C11H16ClNO3 in P-1 / r2SCAN+rVV10 shifted to the HSE06 gap / direct absorption edge (α = 1 μm⁻¹) 3.05 eV / calculated absorption onset energy minus bandgap 0.04 eV / direct absorption edge (α = 10 μm⁻¹) 3.31 eV / direct absorption coefficient at 589 nm 0.00 per μm / η_max of an ideal 0.5 μm thick solar cell (direct transitions only) 2.9 %
C18H15Cl6NO5 in P1 / r2SCAN+rVV10 shifted to the HSE06 gap / direct absorption edge (α = 1 μm⁻¹) 4.06 eV / calculated absorption onset energy minus bandgap 0.01 eV / direct absorption edge (α = 10 μm⁻¹) 4.33 eV / direct absorption coefficient at 589 nm 0.00 per μm / η_max of an ideal 0.5 μm thick solar cell (direct transitions only) 0.0 %
Ca3VI8 in R-3m / r2SCAN+U+rVV10 shifted to the HSE06 gap / direct absorption edge (α = 1 μm⁻¹) 4.64 eV / calculated absorption onset energy minus bandgap 0.72 eV / direct absorption edge (α = 10 μm⁻¹) 5.41 eV / direct absorption coefficient at 589 nm 0.00 per μm / η_max of an ideal 0.5 μm thick solar cell (direct transitions only) 0.0 %
Ag3CoF6 in Immm / r2SCAN+U shifted to the HSE06 gap / direct absorption edge (α = 1 μm⁻¹) 3.31 eV / calculated absorption onset energy minus bandgap 0.72 eV / direct absorption edge (α = 10 μm⁻¹) 3.80 eV / direct absorption coefficient at 589 nm 0.00 per μm / η_max of an ideal 0.5 μm thick solar cell (direct transitions only) 1.6 %
Ba2CaCuCr2F14 in C2/c / r2SCAN+U shifted to the HSE06 gap / direct absorption edge (α = 1 μm⁻¹) 4.86 eV / calculated absorption onset energy minus bandgap 0.37 eV / direct absorption edge (α = 10 μm⁻¹) 5.05 eV / direct absorption coefficient at 589 nm 0.00 per μm / η_max of an ideal 0.5 μm thick solar cell (direct transitions only) 0.0 %
Ba2ThHfO6 in I4/m / r2SCAN shifted to the HSE06 gap / direct absorption edge (α = 1 μm⁻¹) 6.10 eV / calculated absorption onset energy minus bandgap 0.43 eV / direct absorption edge (α = 10 μm⁻¹) 6.69 eV / direct absorption coefficient at 589 nm 0.00 per μm / η_max of an ideal 0.5 μm thick solar cell (direct transitions only) 0.0 %
KGaUCl6 in P-31c / r2SCAN+U shifted to the HSE06 gap / direct absorption edge (α = 1 μm⁻¹) 3.07 eV / calculated absorption onset energy minus bandgap 0.06 eV / direct absorption edge (α = 10 μm⁻¹) 5.35 eV / direct absorption coefficient at 589 nm 0.00 per μm / η_max of an ideal 0.5 μm thick solar cell (direct transitions only) 1.6 %
Li5NbO5 in C2/m / r2SCAN shifted to the HSE06 gap / direct absorption edge (α = 1 μm⁻¹) 4.92 eV / calculated absorption onset energy minus bandgap 0.29 eV / direct absorption edge (α = 10 μm⁻¹) 5.39 eV / direct absorption coefficient at 589 nm 0.00 per μm / η_max of an ideal 0.5 μm thick solar cell (direct transitions only) 0.0 %